DFT results

[r²SCAN+rVV10] AgCNO in P21/m, monoclinic, sulfur dopant on an oxygen site, 1 in 8: substitution energy = 0.88 eV
[PBEsol] FeGa5Ru4 in P4/mmm, tetragonal, (110) facet, 8.4 Å film: surface energy γ = 1.83 J/m2
[PBEsol] GeSe2SnTe2 in P1, triclinic (remark: doubtful): harmonic average of the effective mass of holes over crystal directions = 0.454 mₑ
[r2SCAN] Al3FeTi2 in P63/mmc, hexagonal, (10-10) facet, 8.7 Å film (remark: doubtful: it includes the strain energy of another functional's geometry): surface energy γ = 1.70 J/m2
[r2SCAN] copper germanium sulphide (Cu2GeS3) in Imm2, orthorhombic, platinum dopant on a germanium site, 1 in 5: near-Fermi-level density of states (DOS, window half-width ≈ 0.4 eV) = 0.250 states/eV per atom
[r2SCAN] AlTe2Zr6 in P31m, trigonal, selenium dopant on a tellurium site, 1 in 6: near-Fermi-level density of states (DOS, window half-width ≈ 0.4 eV) = 0.706 states/eV per atom
[PET-OMat-S (machine-learned potential)] SrNi5P2 in Immm, (100) surface, 9.1 Å film: surface energy γ = 1.16 J/m2
[r2SCAN] Hf4CuZn in P4/mcc: near-Fermi-level density of states (DOS, window half-width ≈ 0.4 eV) = 1.030 states/eV per atom
[PBEsol] Al3As4Ga in P3m1, trigonal, neutral aluminum-on-arsenic antisite (site 4 of 4), 32-atom cell: maximum site-projected spin moment = 0.007 μB
[HSE06] Co2ScSn in P4/mmm, tetragonal: theoretical band gap = 0.00 eV
[r²SCAN+rVV10] strontium tungsten oxide (SrWO4) in C2/c, monoclinic, cadmium dopant on a tungsten site, 1 in 4: theoretical largest energy gap near the Fermi level = 2.571 eV, theoretical occupied-unoccupied gap = 1.275 eV
[r2SCAN] MoCu5 in P4/mmm, (110) surface, 7.2 Å film: work function φ = 4.41 eV
[HSE06] SeTi3 in Cmcm, orthorhombic, (010) facet, 14.1 Å film (remark: doubtful: it includes the strain energy of another functional's geometry): surface energy γ = 2.18 J/m2
[PBEsol+DMFT] Br6Cs2Mn in Fm-3m, cubic, (111) facet, 12.2 Å film: largest long-lived d-shell local moment in the paramagnetic state = 3.442 μB, largest instantaneous d-shell magnetic moment = 3.643 μB
[PBEsol] CrMn3S6 in R-3, neutral F interstitial, 30-atom cell, from the pure elements: defect formation enthalpy ΔHf = 0.01 eV
[PBEsol] Cd6SSe5 in Cmmm, orthorhombic, (010) facet, 16.8 Å film: theoretical band gap = 0.00 eV